Simulation summary

B1WC run on BaMnO₃ in #160, neutral oxygen-site vacancy (V_O) (site 1 of 3), calculated in a cell of 30 atoms finished: theoretical largest eigenvalue gap in the neighborhood of the Fermi level = 2.600 eV, theoretical electronic gap between occupied and empty levels = 2.600 eV, total spin magnetic moment of the cell = 6 Bohr magnetons, maximum local spin moment = 3.435 Bohr magnetons
mBEEF run on AlB2-type B₂V (101̄1) in #191, 7.8 Å thin film finished: vacuum work function = 4.65 eV; vs lab value: B2V (P6/mmm): work function 3.95 eV (thermionic constant term, thermionic emission)
DFT (r2SCAN) run on Hf2In4Ga in P4/mbm, neutral In-on-Hf antisite, 28-atom cell finished: optical reflectivity at a wavelength of 589 nm = 58.46 %, n at 589 nm = 3.692, optical extinction coefficient at a wavelength of 589 nm = 3.679, n at 193 nm = 0.838, optical extinction coefficient at a wavelength of 193 nm = 2.458
DFT (PBEsol) run on LaTi2Ga4 in I4/mmm finished: C33 = 149.7 GPa, C44 = 6.73 GPa, ν_VRH = 0.369
hybrid DFT (HSE06) run on Zr5NiSb3 in P63/mcm, Co substituting for Ni, 16.7% Co finished: DOS within ~0.4 eV of EF = 0.492 states/eV per atom
DFT (PBEsol) run on Ag₂CdSSe₃Sn in #8, iodine on the selenium site (I_Se) (site 2 of 2), 1 of 12 replaced finished: theoretical largest eigenvalue gap in the neighborhood of the Fermi level = 0.284 eV, theoretical electronic gap between occupied and empty levels = 0.000 eV
r2SCAN+SOC run on Au₄BaLa in #119, zinc on the gold site (Zn_Au) (site 1 of 2), 1 of 20 replaced finished: DOS within ~0.4 eV of EF = 0.520 states/eV per atom
hybrid DFT (HSE06) run on Cl₆Cs₂FeNa double perovskite (110), 7.3 Å thin film finished: surface formation energy = 0.19 J m⁻²
hybrid DFT (HSE06) run on Cs3H2F in I4/mmm, (110) surface, 6.1 Å film finished: slab thickness between the outermost nuclei = 3.196 Å, smallest interatomic separation = 2.842 Å
DFT (r2SCAN) run on Ru3Co2Ni2 in Cm, (010) surface, 3.9 Å film finished: DOS within ~0.2 eV of EF = 1.162 states/eV per atom, spin polarization near EF = -25.82 %, maximum local spin moment = 2.049 Bohr magnetons
r2SCAN+rVV10 run on Al₅Fe₁₀Ga in #5, neutral iron-site vacancy (V_Fe) (11-fold site), supercell size: 32 atoms, reference: pure elements (remark: doubtful: it includes the strain energy of another functional's geometry) finished: defect formation enthalpy ΔHf = 0.16 eV
r2SCAN+SOC run on Ge₂SnTe₄ (110) in #12, 15.5 Å thin film (remark: doubtful: it includes the strain energy of another functional's geometry) finished: surface formation energy = 0.17 J m⁻²
hybrid DFT (HSE06) run on HgPb2Br4 in C2/m, (110) surface, 8.4 Å film finished: ionization potential = 6.37 eV
DFT (PBEsol) run on Pd₂Si in #225, arsenic on the silicon site (As_Si), 1 of 8 replaced finished: substitution energy = 1.14 eV
hybrid DFT (HSE06) run on CaMg3Mo4O16 in C2 (remark: doubtful: it includes the strain energy of another functional's geometry) finished: formation energy referenced to the P2/c phases of MgMoO₄ and CaMoO₄ = 26.15 meV/atom
PET-MAD-S 1.6 (machine-learned potential) run on AtCaHO in #12 finished: lowest zone-centre optic mode frequency (negative when imaginary) = 33.97 cm^-1
SCAN0 run on Hf₄S₅Se₅Zr in #156 finished: theoretical largest eigenvalue gap in the neighborhood of the Fermi level = 1.920 eV, theoretical electronic gap between occupied and empty levels = 1.920 eV
DFT (LDA) run on HfTiV2Se8, sheet finished: DOS within ~0.4 eV of EF = 0.570 states/eV per atom, spin polarization near EF = 30.65 %, maximum local spin moment = 0.733 Bohr magnetons
DFT (r2SCAN) run on Pt6Ga8Si in R-3, neutral Ga vacancy (6-fold site), 30-atom cell finished: average outward displacement of the defect's nearest neighbors = 0.027 Å, maximum atomic displacement in the host lattice = 0.183 Å
hybrid DFT (HSE06) run on BiIn3Te6, neutral In vacancy (5-fold site) in a sheet, 40-atom cell (remark: doubtful: the cells may differ in a second way, such as a distortion that only some of them made, so their differences needn't come from the stated change) finished: theoretical largest eigenvalue gap in the neighborhood of the Fermi level = 0.981 eV
DFT (r2SCAN) run on B₄Co₄MgSc in #123, neutral magnesium-site vacancy (V_Mg), calculated in a cell of 40 atoms finished: DOS within ~0.4 eV of EF = 0.370 states/eV per atom
DFT (PBEsol) run on Ca₃GaIn₂Mg₃, film with its surfaces parallel to the (101̄0) planes, around 14 Å in thickness, indices relative to the ordered structure's axes, outermost Ca exchanged for Li finished: vacuum work function = 3.58 eV
vdW-DF-cx run on AuKMgSe₂ in #13, neutral potassium-site vacancy (V_K), supercell size: 30 atoms, reference: pure elements (remark: doubtful: it includes the strain energy of another functional's geometry) finished: defect formation enthalpy ΔHf = 3.25 eV
DFT (PBEsol) run on C₂Ge₂TiV₃ in #156, neutral vanadium-site vacancy (v_V) (site 3 of 3), calculated in a cell of 32 atoms finished: DOS within ~0.4 eV of EF = 0.541 states/eV per atom
DFT (r2SCAN) run on CuP₂Si in #122 finished: formation energy from the elements = -0.18 eV/atom
DFT (r2SCAN) run on Zr2Ge in I4/mcm finished: cell parameter a = 6.667 Å, c-axis lattice parameter = 5.405 Å, theoretical density = 7.051 g/cc, average nearest-neighbor distance = 2.806 Å, mean separation ⟨d⟩ between zirconium and its 15 closest neighbors = 3.248 Å
GW (G₀W₀@HSE06) run on B1 MgSe, phosphorus on the magnesium site (P_Mg), 1 of 16 replaced finished: theoretical electronic gap between occupied and empty levels = 1.480 eV
DFT (LDA) run on FeIr₂Rh, film with its surfaces parallel to the (100) planes, ~8 Å thick ({110} of the parent tetragonal lattice) finished: magnetization M = 0.74 μB/atom
hybrid DFT (HSE06) run on Mg₄SeTe₇Zn₄ in #25 finished: formation energy from the elements = -0.85 eV/atom
vdW-DF-cx run on orthorhombic GeNi (010), 3.4 Å thin film finished: theoretical band gap = 0.00 eV
DFT (r2SCAN) run on AgCuF₆ in #148, gold on the copper site (Au_Cu), 1 of 4 replaced finished: cell parameter a = 5.136 Å, c-axis lattice parameter = 13.73 Å, average bond length at the dopant site (6 nearest neighbors) = 1.907 Å, ΔV/V (per-atom volumes) = 4.721 %
vdW-DF2 run on IrLa₄PdTe₂ in #10, neutral lanthanum-site vacancy (V_La) (next to 1 Ir, 2 Pd and 3 Te), calculated in a cell of 32 atoms finished: DOS within ~0.4 eV of EF = 0.641 states/eV per atom